First-principles data

When RbCdBr3 [P63/mmc] is calculated with G₀W₀@r2SCAN, the calculated difference between the direct and fundamental G0W0 band gaps without excitonic effects is 0.00 eV.
We ran DFT-PBE on LaCuZnAs2 [P3m1] and found that its volumetric mass density is 6.45 g/cc, its ΔE vs. competing phases is 6 meV per atom and its crystal binding energy relative to isolated atoms is 3.68 eV/atom.
We ran r2SCAN+rVV10 on Cs5InTe4 [I-4] and found that its volumetric mass density is 4.00 g/cc, its ΔE vs. competing phases is 48 meV per atom and its crystal binding energy relative to isolated atoms is 2.77 eV/atom.
We ran r2SCAN+rVV10 on AuNaSe₂ [No. 14] and found that its heat of formation is -0.59 eV/atom.
When FeCrLu₂Si₄ [No. 38] (spin polarisation off) is calculated with DFT-r2SCAN, the volumetric mass density is 7.41 g/cc, the crystal binding energy relative to isolated atoms is 4.82 eV/atom and the electronic density of states at the Fermi level N(E_F) is 1.31 per eV per atom.
We ran DFT-HSE06 on distorted perovskite HfCaS₃ and found that its calculated E_g (direct) is 2.34 eV.
We ran DFT-r2SCAN on GdZr4C4N [P4/nmm] and found that its bulk modulus K is 208 GPa.
When MnNaH₃ [No. 221] is calculated with DFT-r2SCAN, the net magnetization is 0.81 μ_B/atom.